{"formula": "AuZn", "sg": "I4_1/amd", "xc": "DFT (LDA)", "E_f [eV per atom]": -0.24, "experiment": "AuZn (Pm-3m): formation enthalpy = -46.1 kJ/mol, or -0.239 eV/atom (298 K)"}
{"formula": "TiW5", "sg": "P-3m1", "xc": "LAK", "E_f [eV per atom]": -0.03}
{"formula": "Lu3InC2F4", "sg": "Cm", "xc": "PET-MAD-S 1.6 (machine-learned potential)", "E_f [eV per atom]": -2.35}
{"formula": "Ru4Al3Si", "sg": "Pmmm", "xc": "LAK", "E_f [eV per atom]": -0.76}
{"formula": "LuScZnIn", "sg": "I4/mmm", "xc": "rev-vdW-DF2", "remark": "doubtful: it includes the strain energy of another functional's geometry", "E_f [eV per atom]": -0.41}
{"formula": "Hf3Zn2CdGa6", "sg": "C2/m", "xc": "N12", "E_f [eV per atom]": -0.43}
{"formula": "SnPbSeTe", "sg": "P63mc", "xc": "DFT-PBEsol", "remark": "doubtful: it includes the strain energy of another functional's geometry", "E_f [eV per atom]": -0.19}
{"formula": "Zr2CSi", "sg": "P6_3/mmc", "xc": "hybrid DFT (HSE06)", "E_f [eV per atom]": -0.89}
{"formula": "NiCr", "sg": "Pmma", "xc": "DFT-PBEsol", "E_f [eV per atom]": 0.01}
{"formula": "K2Pb2S3", "sg": "C2/m", "xc": "rVV10", "remark": "doubtful: it includes the strain energy of another functional's geometry", "E_f [eV per atom]": -0.88}
{"formula": "Hf2Ru6C", "sg": "Fm-3m", "xc": "DFT (r2SCAN)", "E_f [eV per atom]": -0.38}
{"formula": "HgCd2STe2", "sg": "C2", "xc": "DFT-PBEsol", "E_f [eV per atom]": -0.29}